First-principles data

Lu2AsTe [P-3m1] | optB86b-vdW (remark: doubtful: it includes the strain energy of another functional's geometry) | total-energy difference E − E(ordered P63/mmc) 97.04 meV/atom